DFT results

Cs2PuI5Cl (space group Cm) / r2SCAN+U / Pu-site μ_spin magnitude (incl. SOC): 3.89 μ_B
C12H8F6O3 (space group P-1) / r2SCAN+rVV10 shifted to the HSE06 gap / n (λ = 589 nm, E at 46° to a): 1.48 / refractive index at 26° from [001] at a wavelength of 589 nm: 1.75 / n (λ = 589 nm, E at 48° to a): 1.88
Ba3Pd4In2 (space group C2/m) / DFT (r2SCAN) / E_f: -0.6 eV per atom
Sc3CoC4 (space group Immm) / DFT (r2SCAN) / volume-normalised absorption cross-section of a small spherical particle in water over 400–700 nm: 14 μm²/μm³ / volume-normalised absorption cross-section of a small spherical particle in water over 700–1350 nm: 6.1 μm²/μm³
Cu2RhO2(SeO4) (space group C2/c) / DFT (r2SCAN) / site-resolved magnetic moment (Cu): 0.34 μ_B / site-resolved magnetic moment (Rh): 0.06 μ_B
Fr3Rb2Br5 (space group C2/m) / r2SCAN+rVV10 / nearest-neighbour Rb–Br distance: 3.45 Å / nearest-neighbour Fr–Br distance: 3.62 Å
Ba4SrLa3Te8 (space group R-3m) / r2SCAN+rVV10 / CIE 1976 lightness: 44 / CIE a*: 0.00 / b* value: -17 / chroma C*: 17
LiCdScBr6 (space group P-31c) / r2SCAN+rVV10 shifted to the HSE06 gap / lowest photon energy with direct absorption coefficient α_dir ≥ 1 μm⁻¹: 4.23 eV / theoretical onset energy in excess of the band gap Eg: 0.11 eV / lowest photon energy with direct absorption coefficient α_dir ≥ 10 μm⁻¹: 4.34 eV / direct optical absorption coefficient α at λ = 589 nm: 0.00 per μm / ideal solar cell efficiency for a 0.5 μm thick absorber with direct absorption only: 0.0 %
SnF2 (space group P42/mnm) / DFT (r2SCAN) / electron effective mass in the ab plane: 1.1 m₀ / me* along c: 0.68 m₀
LaPdPtGa (space group P-3m1) / DFT (r2SCAN) / interband imaginary permittivity ε″ at 0.5 eV: 95 / interband imaginary permittivity ε″ at 0.75 eV: 49 / interband imaginary permittivity ε″ at 1 eV: 25 / interband imaginary permittivity ε″ at 1.25 eV: 15 / interband imaginary permittivity ε″ at 1.5 eV: 10 / interband imaginary permittivity ε″ at 2 eV: 9.5
CuSc2B4O10 (space group P21/c) / r2SCAN+U / net magnetization: 0.0 μB per atom
SbOF3 (space group Immm) / r2SCAN+rVV10 / n(Sb 5s) per atom summed over filled states: 0.6 / antimony 5s band centre (filled states only, valence band top at zero): -8.63 eV / n(Sb 5p) per atom summed over filled states: 0.9 / antimony 5p band centre (filled states only, valence band top at zero): -5.20 eV / n(O 2p) per atom summed over filled states: 5.1 / oxygen 2p band centre (filled states only, valence band top at zero): -1.63 eV